Computed values

In experiments on Ag2HgGeS4 (orthorhombic), the density is 5.629 g/cm³ (X-ray density). Within r2SCAN+rVV10, Ag2HgGeS4 (space group I-42m) is found to have a crystal density of 5.63 g cm⁻³, an energy relative to competing phases of 11 meV atom⁻¹ and an energy of cohesion of 3.21 eV/atom.

AgBTe2 (space group I-42d) was studied in r²SCAN, where its crystal density equals 6.40 g cm⁻³, its energy relative to competing phases equals 174 meV atom⁻¹ and its energy of cohesion equals 3.25 eV/atom.

Y3NiGa10 (space group Pmmm) was studied in r²SCAN, where its crystal density equals 6.50 g cm⁻³, its energy relative to competing phases equals -9 meV atom⁻¹, its energy of cohesion equals 3.84 eV/atom and its total DOS at the Fermi energy equals 0.22 per eV per atom.

Ga4Cr2O9 (space group P-3c1) was studied in r2SCAN+U, where its crystal density equals 6.02 g cm⁻³.